DFT results

Formula, Space group, Case, Method, Remark, Result, experimental value
(11-20) Si5CGe4 surface, R3m, 7.5 Å film, DFT (PBEsol), -, density of states within about 0.2 eV of the Fermi level 0.263 states/eV per atom, -
PtCuSn2, P-3m1, "(11-20) surface, 6.2 Å film", DFT (PBE), -, density of states within about 0.2 eV of the Fermi level 0.438 states/eV per atom, -
(11-20) HfMoN2 surface, P-6m2, 5.4 Å film, DFT (PBEsol), -, density of states within about 0.2 eV of the Fermi level 0.239 states/eV per atom, -
HfWO4, Cmmm, "(010) surface, 6.9 Å film", DFT (PBEsol), -, density of states within about 0.2 eV of the Fermi level 0.715 states/eV per atom, -
HfTiNbN3, Imm2, "(010) surface, 6.5 Å film", DFT (PBE), -, density of states within about 0.2 eV of the Fermi level 0.352 states/eV per atom, -
Ti3CN2, P-3m1, "(10-10) surface, 7.9 Å film", DFT (LDA), -, density of states within about 0.2 eV of the Fermi level 0.413 states/eV per atom, -
Fe2As, P4/nmm, -, DFT (PBEsol), -, density of states within about 0.2 eV of the Fermi level 0.996 states/eV per atom; spin polarisation near the Fermi level -73.98 %; largest spin moment on one atom 2.174 μB, "ordered moment 1.28 μB (Cu2Sb type, for Fe, site M(I))"
(100) CaBe2Ge2 surface, P4/nmm, 8.1 Å film, PW91, -, density of states within about 0.2 eV of the Fermi level 0.254 states/eV per atom, -
Tl2WCl6, Fm-3m, -, DFT (PBE), -, density of states within about 0.2 eV of the Fermi level 1.210 states/eV per atom, -
(100) MgSb2 surface, P21/m, 9.1 Å film, DFT (PBEsol), -, density of states within about 0.2 eV of the Fermi level 0.442 states/eV per atom, -
LuReNiAl, F-43m, -, DFT (PBE), -, density of states within about 0.2 eV of the Fermi level 0.793 states/eV per atom; mean Fermi velocity 4.022 10⁵ m/s, -
(101) Zr2Fe surface, I4/mcm, 8.3 Å film, DFT (PBEsol), -, density of states within about 0.2 eV of the Fermi level 1.264 states/eV per atom, -
TaNb4Ru5, C2/m, -, DFT (r2SCAN), -, density of states within about 0.2 eV of the Fermi level 0.668 states/eV per atom, -
AuCu3-type YIn3, -, -, DFT (LDA), -, density of states within about 0.2 eV of the Fermi level 0.467 states/eV per atom, -
orthorhombic CuSe2, -, -, LDA (VWN), -, density of states within about 0.2 eV of the Fermi level 0.496 states/eV per atom, -
L12 MnNi3, Pm-3m, -, DFT (PBE), -, density of states within about 0.2 eV of the Fermi level 1.008 states/eV per atom; spin polarisation near the Fermi level 0.69 %; largest spin moment on one atom 3.241 μB, "ordered moment 3.15 μB (for Mn, atomically ordered alloy, approximate value)"
(11-20) PtAu surface, P-6m2, 9.7 Å film, DFT (r2SCAN), doubtful, density of states within about 0.2 eV of the Fermi level 0.623 states/eV per atom, -
rhombohedral Bi, R-3m, "(11-20) surface, 4.5 Å film", DFT (LDA), -, density of states within about 0.2 eV of the Fermi level 0.322 states/eV per atom, -
(110) MgAg surface, Pm-3m, 4.6 Å film, DFT (LDA), doubtful, density of states within about 0.2 eV of the Fermi level 0.566 states/eV per atom, -
FeSb2, -, "(001) surface slab, about 8 Å thick, with Ni for the outermost Fe", DFT (r2SCAN), -, density of states within about 0.2 eV of the Fermi level 0.702 states/eV per atom; spin polarisation near the Fermi level -33.18 %; largest spin moment on one atom 2.300 μB, -
Hg2PBr, R3m, "two-dimensional structure, 3 layers", PBE+D3(BJ), -, density of states within about 0.2 eV of the Fermi level 0.118 states/eV per atom, -
(100) Ta2Se surface, P4/nmm, 8.4 Å film, LDA+SOC, -, density of states within about 0.2 eV of the Fermi level 1.008 states/eV per atom, -
YSc2N3, P-3m1, -, DFT (PBEsol), -, density of states within about 0.2 eV of the Fermi level 0.029 states/eV per atom, -
(110) MoGeSi surface, C2/m, 12.0 Å film, DFT (PBEsol), -, density of states within about 0.2 eV of the Fermi level 0.498 states/eV per atom, -